Simulation summary

formula; space group; functional; thin-film extinction coefficient (k) at λ = 193 nm; film refractive index at 193 nm
In2GaN3; Cmc21; r2SCAN+rVV10 with the gap of HSE06, with independent particles; 1.20; 2.42